gas-phase reaction SiHBr3 → SiHBr2 + Br / a collision-limit estimate on CCSD(T)//PBE0-D3(BJ) with Lindemann falloff (remark: not checked against measurements) / common logarithm of an upper bound to k in s⁻¹ at 300 °C, N₂ bath gas at 100 Pa -18.8
Hf(NEt2)4 adsorbed on amorphous SiO2 with 4.1 Si-CH3 per nm², coverage 0.34 per nm², intact / r2SCAN+rVV10 (remark: one small patch, and a learned potential made the glass) / substrate deformation energy E_def,sub 0.03 eV / adsorbate preparation energy 0.18 eV / E_int between the deformed adsorbate and surface -1.03 eV / dispersion component of the adsorption energy from the nonlocal correlation functional -0.80 eV
HfH on the mixed hafnium/nitrogen-terminated HfN (100) surface / rev-vdW-DF2 (remark: this method missed its lab check) / formation energy relative to Hf(s) and H₂(g) 1.25 eV
β-Si₃N₄(0001) with surface group densities of 6.0 nm⁻² (OH) and 6.0 nm⁻² (NH), reaction C3H9OSi* + H* → C3H10OSi at a full inhibitor layer of (dimethylamino)trimethylsilane (bound by SiMe3(NMe2) + H* → SiC3H9* + C2H7N; 2.0 per nm²), cell footprint 1.50 nm² / transition-state theory on r2SCAN+rVV10 (remark: this method missed its lab check on layers' densities and losses; no saddle was found; the product isn't quite the equation's; the slab has a lower form) / log10 of the net rate per site in s⁻¹ at 150 °C, for this reaction in the absence of competing ones -31.3 / log10 of the net rate per site in s⁻¹ at 250 °C, for this reaction in the absence of competing ones -21.7 / log10 of the net rate per site in s⁻¹ at 350 °C, for this reaction in the absence of competing ones -15.1 / log10 of the net rate per site in s⁻¹ at 450 °C, for this reaction in the absence of competing ones -10.4
MgO [Fm-3m], H on O's site, charge +1, no free-carrier scattering, 1e20 defects/cm³, 300 K, relaxation-time approximation / HSE06 (partly with r2SCAN force constants) + T-matrix and Boltzmann transport (remark: the same calculation in r2SCAN missed its lab check on dopants that give free carriers; the defect's scattering is probably a little low) / phonon frequency at 50% cumulative lattice thermal conductivity 6.1 THz / phonon mean free path at 50% cumulative thermal conductivity 40 nm
amorphous indium gallium zinc oxide with an atomic ratio of In:Ga:Zn = 1:3:2, Ga atom (neighbours O at 1.82, 1.87 and 1.90 Å; H at 1.73 Å; nearest metal Ga at 2.59 Å; 1.63 Å from the defect) at an O vacancy holding one H (charge 0; as H on metal; the missing O was bonded to 2 Ga and 1 Zn; nearest metals Ga at 1.6 Å, Ga at 1.9 Å, Zn at 2.2 Å, Ga at 3.2 Å and Ga at 3.3 Å) / HSE06 on r2SCAN geometries (remark: a learned potential made the glass; this form is never the stable one in HSE06) / spin-up minus spin-down s-electron count in the atomic PAW sphere 0.010 electrons / p component of the local spin magnetization in the PAW sphere 0.032 electrons / atomic d spin population ρd within the PAW radius 0.024 electrons
CuAl2 [I4/mcm], Cr migration by the vacancy mechanism, on Al's site, paired with a vacancy of Al / DFT (r2SCAN) / net Bader charge of the Cr atom in the transition state 0.46 e / magnetic moment of Cr at the transition state 3.61 μ_B / defect relaxation volume in the saddle-point configuration -1.0 Å^3 / shortest Cr–Cu separation in the transition-state geometry 2.64 Å / shortest Cr–Al separation in the transition-state geometry 2.70 Å
TaCl₅ adsorbed on the bare (110) facet of W, coverage 0.88 per nm², reacted: split into TaCl4 (on W) and Cl (on W), 1 Ta-Cl bond opened / r2SCAN+rVV10 (remark: this method missed its lab check; other products may be lower) / ΔE_ads, reactive, from the gas phase (exothermic < 0) -5.52 eV
O2 adsorbed on fluorinated rutile TiO2(110), with 5.2 terminal F and 5.2 bridging F per nm², coverage 0.87 per nm², intact / HSE06-D3//r2SCAN+rVV10 (remark: not checked against measurements; depends on the slab's thickness; the surface is metastable, as it has a lower form) / ΔE_ads (negative means binding) -0.10 eV
WCl₅ adsorbed on the bare (111) facet of Rh, coverage 1.01 per nm², reacted: split into WCl4 (on Rh) and Cl (on Rh), 1 W-Cl bond opened / r2SCAN+rVV10 (remark: this method missed its lab check; the clean slab may have lower forms; other products may be lower) / ΔE_ads, reactive, from the gas phase (exothermic < 0) -4.91 eV
interfacial C in the Mo(110)/Ti-TiN(111) coincidence interface (Ti-terminated TiN), one solute atom per 0.98 nm², with TiN strained 0.2% and -2.7% to fit a 14:13 surface-cell match at 0.8° rotation / DFT (r2SCAN) (remark: this method missed its lab check; an idealized interface, with no sites tried inside the TiN) / Rice-Wang ΔW_sep per solute, solute retained on the cleaved TiN surface (< 0 embrittling) 0.83 eV / W_sep(segregated) − W_sep(clean) per unit area, solute on the TiN fracture surface 0.14 J/m²
MgO:Be (rock salt, 4 Be_Mg in 16 f.u.), one quasi-random arrangement, film strained 0% biaxially in the (001) plane, P1 structure / DFT (LDA) (remark: not checked against measurements) / strain energy with respect to the stress-free structure 0.0 meV per formula unit / mean in-plane stress (positive for tension) 0.0 GPa
amorphous indium gallium zinc oxide with an atomic ratio of In:Ga:Zn = 1:2:1, H atom (neighbours Ga at 1.65 Å (which has 3 O), In at 1.84 Å (5 O); nearest O at 2.53 and 2.54 Å) at an O vacancy holding one H (charge +1; as H on metal; the missing O was bonded to 1 In and 2 Ga; nearest metals Ga at 1.8 Å, In at 1.9 Å, Ga at 2.2 Å, Ga at 3.6 Å and Ga at 3.7 Å) / DFT (r2SCAN) (remark: such values missed their lab check, which had only other elements; a learned potential made the glass; includes a lasting rearrangement of the glass) / ²H NMR quadrupolar coupling parameter C_Q 0.089 MHz / quadrupole asymmetry parameter η 0.27
reaction Ru(CH3C(O)CC(CH3)O)(acac)(CO)2* → Ru(acac)(CO)2* + CH3C(O)CC(CH3)O* on Al-terminated RuAl(100), acac: acetylacetonate / harmonic transition-state theory on r2SCAN+rVV10//rev-vdW-DF2 (remark: the same calculation in rev-vdW-DF2 missed its lab check on barriers; a bond is so stretched that an adsorbate may be little more than its pieces; the barrier may be too low, as DFT didn't follow the whole path) / 200 °C forward rate constant, log10(k/s⁻¹) 5.6 / 300 °C forward rate constant, log10(k/s⁻¹) 7.0 / 400 °C forward rate constant, log10(k/s⁻¹) 7.9
electron-induced heterolytic cleavage BiCl₂ → BiCl⁺ + Cl⁻ in the gas phase / r2SCAN-D4//ωB97X-D3(BJ) (remark: not checked against measurements) / thermochemical threshold at 0 K 7.50 eV
non-crystalline HfO₂ with 6.7 surface OH groups per square nanometer, reaction O-H* + Ru(dmbd)(CO)3 → O-Ru(CO)3(dmbd·H)* (Ru(dmbd)(CO)3 = tricarbonyl(2,3-dimethylbutadiene)ruthenium), lateral cell area 1.19 nm², under 10 Pa of gas / transition-state theory on r2SCAN+rVV10 (remark: this method missed its lab check on sticking probabilities; a lower path may exist; one patch of a glass that a learned potential made; the product can fall back, so it assumes a further step that takes 1 s; with estimated vibrations) / log10 of the net rate per site in s⁻¹ at 150 °C, for this reaction in the absence of competing ones -13.8 / log10 of the net rate per site in s⁻¹ at 250 °C, for this reaction in the absence of competing ones -13.9 / log10 of the net rate per site in s⁻¹ at 350 °C, for this reaction in the absence of competing ones -14.0 / log10 of the net rate per site in s⁻¹ at 450 °C, for this reaction in the absence of competing ones -14.0
amorphous InGaZnO₄ cooled from the melt at 270 K/ps, Ga atom (bonded to 5 O; 2.73 Å from the defect) at an O vacancy (charge 0; the missing O was bonded to 1 Ga and 2 Zn; nearest metals Ga at 1.5 Å, Zn at 1.7 Å, Zn at 1.9 Å, Ga at 2.7 Å and Ga at 2.7 Å) / LAK on r2SCAN geometries (remark: such values missed their lab check; a learned potential made the glass; includes a lasting rearrangement of the glass; the sign means little, as η is near 1) / C_Q(⁷¹Ga) -13.6 MHz
amorphous In-Ga-Zn oxide (In:Ga:Zn = 1:3:6), In atom (bonded to 5 O; 3.96 Å from the defect) at an O vacancy holding one H (charge -1; as H on metal; the missing O was bonded to 1 Ga and 2 Zn; nearest metals Ga at 1.5 Å, Zn at 1.7 Å, Zn at 1.8 Å, Zn at 2.7 Å and Ga at 3.3 Å) / DFT (r2SCAN) (remark: not checked against measurements; a learned potential made the glass; metals trap two of the electrons, and in HSE06 such forms are almost never as stable as charge +1; without the cell's charged background, about 0.2 eV higher per unit of positive charge; with the core hole its sign may differ) / In 1s BE shift (initial state only) vs. mean In BE of the defect-free film -0.06 eV / initial-state In 1s core-level binding energy shift relative to the same atom in the defect-free structure -0.01 eV
Ru(101̄5) surface step from RuO(acac)* to Ru(acac)* + O*, acac: acetylacetonate / rev-vdW-DF2 (remark: this method puts whole depositions too far uphill) / reaction energy E_rxn, non-interacting separate adsorbates -0.33 eV
Si [Fd3̄m], (111) CTB, εxx = εyy = −2%, with x and y in the plane / PBEsol on r2SCAN geometries (remark: not checked against measurements) / fault energy per unit area -6.0 mJ/m²
the gas-phase reaction BMe(OMe)2 → B(OMe)2 + Me / a collision-limit estimate on ωB97M(2)//PBE0-D3(BJ) (remark: not checked against measurements) / log10 k∞ (s⁻¹), upper bound, 200 °C -31.0 / log10 k∞ (s⁻¹), upper bound, 300 °C -22.3 / log10 k∞ (s⁻¹), upper bound, 400 °C -16.3
gas-phase negative ion formation via e⁻ + ReO₂Cl₂ → ReO₂Cl⁻ + Cl / PBE0-D3(BJ)//ωB97X-D3(BJ) (remark: not checked against measurements) / thermochemical threshold at 0 K 0.90 eV
hydroxylated monoclinic ZrO2(-111), with 4.5 bridging OH per nm², surface Zr atom (bonded to 6 O, and to B of the adsorbate; 1.5 Å below the adsorbate-free surface's top heavy atom) beside reacted B2H6 (rearranged), coverage 0.75 per nm² / PBEsol ΔSCF on r2SCAN+rVV10 geometries (remark: its lab check passed, but had no case like this; its calibration, in a metal, may not carry over; other products may be lower; less sure for a transition metal in a compound) / Zr 3d5/2 BE (vs. E_vac of the adsorbate-free surface, one-point calibration to experiment) 186.05 eV
pre-reaction adduct of Ru(C₆H₆) and Si(OH)(NH₂)₃ on the gas-phase pathway to RuH(OSi(NH₂)₃)(C₆H₆), triplet; second reactant: a molecular model of a silanol on nitride; surface modeled: silicon nitride / ωB97M-V//ωB97X-D3(BJ) (ωB97X-V for some structures) (remark: not checked against measurements) / ΔH_298 with respect to the isolated reactants -112.7 kJ/mol
dissociative ionization of gaseous MgF₂ into MgF + F⁺ + 2 e⁻ by electron impact / PBE0-D3(BJ)//ωB97X-D3(BJ) (remark: not checked against measurements) / thermochemical threshold at 0 K 23.16 eV
the gas-phase dissociative ionization e⁻ + Zr(SH)2 → Zr(SH)⁺ + SH + 2 e⁻ / B2GP-PLYP-D3(BJ)//ωB97X-D3(BJ) (remark: not checked against measurements; a ground state's spin is unsure) / thermochemical threshold at 0 K 10.48 eV
dissociation of adsorbed SiH₃SiHSiH₃ into adsorbed SiH₃SiH and SiH₃ on Si-terminated C49 TiSi₂(021) (lattice parameters a < c < b) / rev-vdW-DF2 (remark: not checked against measurements) / reaction energy E_rxn, non-interacting separate adsorbates -0.70 eV
gaseous WCl3(NH2), name: amidotrichlorotungsten / binary-encounter-Bethe (BEB) theory on Hartree-Fock orbitals with an ωB97M-V threshold (remark: not checked against measurements; Hartree-Fock's electronic state may differ from DFT's) / total electron-impact ionization cross section at 50 eV 15.0 Å² / total electron-impact ionization cross section at 70 eV 15.8 Å² / total electron-impact ionization cross section at 100 eV 15.4 Å² / total electron-impact ionization cross section at 200 eV 12.1 Å² / total electron-impact ionization cross section at 500 eV 7.09 Å² / total electron-impact ionization cross section at 1000 eV 4.29 Å²
zinc-blende SiGe [F4̄3m], interstitial oxygen (Oᵢ), an ordered alloy, charge 0, atom: Si with 1 O at 1.61 Å and 3 Ge at 2.37 to 2.38 Å, 1.6 Å from the defect / r2SCAN ΔSCF (remark: such values missed their lab check; one k-point can split like atoms by about 0.3 eV; the frozen core may make Si's shifts 10 to 20% too large) / Si 2p core-level shift relative to the perfect crystal 0.36 eV / initial-state term of ΔEB(Si 2p) (defective minus perfect crystal) 0.02 eV / final-state term of the Si 2p CLS (referenced to the defect-free bulk) 0.34 eV
near-interfacial V_O defect with one H atom added, a-HfO₂ on a-InGa₃Zn₂O₈, within non-crystalline InGa₃Zn₂O₈, 2.5 Å from interface no. 1 / DFT (r2SCAN) (remark: one site in one model; the passivant doesn't stay bonded at the defect; this method missed its lab check) / relaxed O-H bond length, charge +3 0.982 Å / harmonic O–H stretching wavenumber in charge state +3 3397 cm-1 / anharmonic O-H stretch vibration wavenumber, q = +3 3126 cm-1 / harmonic O-D stretching-mode wavenumber in the +3 charge state 2473 cm-1 / anharmonic fundamental O–²H stretch wavenumber, charge state +3 2331 cm-1
the reaction Sc(Me-amd)Cp2* → ScCp2* + Me-amd* on Al/Sc-terminated Al3Sc(111), Me-amd: N,N'-dimethylacetamidinate / harmonic transition-state theory on r2SCAN+rVV10//rev-vdW-DF2 (remark: the same calculation in rev-vdW-DF2 missed its lab check on barriers; only an estimate, as no saddle converged) / 200 °C forward rate constant, log10(k/s⁻¹) 9.0 / 300 °C forward rate constant, log10(k/s⁻¹) 9.6 / 400 °C forward rate constant, log10(k/s⁻¹) 10.0 / log10 of the site-normalized backward rate constant in s⁻¹ at unit coverages, 300 °C 6.3 / log10 of the reaction probability per incident gas molecule at 300 °C 0.0
a-In-Ga-O (cation ratio In:Ga = 2:1), In atom (bonded to 5 O; to 6 O without the defect; 2.69 Å from the defect) at an O vacancy (charge +2; the missing O was bonded to 2 In and 2 Ga; nearest metals Ga at 2.2 Å, In at 2.6 Å, In at 2.7 Å, Ga at 2.7 Å and Ga at 3.4 Å) / DFT (r2SCAN) (remark: not checked against measurements; a learned potential made the glass; without the cell's charged background, about 0.2 eV higher per unit of positive charge; with the core hole its sign may differ) / In 1s BE shift (initial state only) vs. mean In BE of the defect-free film -0.04 eV / initial-state In 1s core-level binding energy shift relative to the same atom in the defect-free structure 0.25 eV